First-principles data

V3YSr2O9 (P1) was studied in r2SCAN, where its magnetic moment equals 0.13 μB per atom.

Cd2InC (Cmcm) was studied in MACE-MPA-0 (machine-learned potential) (remark: without LO-TO splitting), where its highest zone-center phonon equals 449 cm⁻¹.